First-principles data

crystal  space group  method  calculated band gap [eV]
B4 Mn2 Zr1  Imm2  r2SCAN  0.00